At the vdW-DF level, orthorhombic NaK2IBr2 (#71) shows an average electron effective mass of 0.38 m₀. According to GGA-PBEsol, tetragonal Mg2CdSeTe2 (#119) has an average electron effective mass of 0.13 m₀. According to mTASK, monoclinic Mg5AsP7 (#8) has an average electron effective mass of 0.31 m₀. According to LDA, tetragonal PbSrSe2 (#123) has an average electron effective mass of 0.12 m₀. At the GGA-PBEsol level, Sr2HgO2Cl2 (C2/m) shows an average electron effective mass of 0.55 m₀. According to LDA, trigonal In5ScN6 (#156) has an average electron effective mass of 0.07 m₀. At the r²SCAN+D3(BJ) level, orthorhombic Sc4S4TeSe (#44) (remark: doubtful) shows an average electron effective mass of 3.11 m₀. At the mBJ level, monoclinic Al5GaP5As (#8) (remark: doubtful) shows an average electron effective mass of 0.38 m₀. According to r²SCAN, trigonal Cd8S3SeTe4 (#156) has an average electron effective mass of 0.11 m₀. According to r²SCAN, monoclinic ZrHf2SeS5 (#8) has an average electron effective mass of 0.59 m₀. According to vdW-DF-cx, rhombohedral Sn2PtSe6 (#148) (remark: doubtful: the gap is so narrow that the bands may be inverted) has an average electron effective mass of 0.48 m₀. According to r²SCAN+SOC, cubic PdBaF6 (#225) (remark: doubtful) has an average electron effective mass of 1.33 m₀. At the rSCAN level, Ba2MgO3 (P-3m1) shows an average electron effective mass of 0.57 m₀. According to r²SCAN+D3(BJ), Sn4SiS4Se6 (P3m1) has an average electron effective mass of 0.55 m₀. At the r²SCAN+rVV10 level, Pb4Sn2SeSTe4 (C2) (remark: doubtful: the gap is so narrow that the bands may be inverted) shows an average electron effective mass of 0.14 m₀. According to AM05, trigonal Pb2Cd2STe3 (#156) has an average electron effective mass of 0.22 m₀.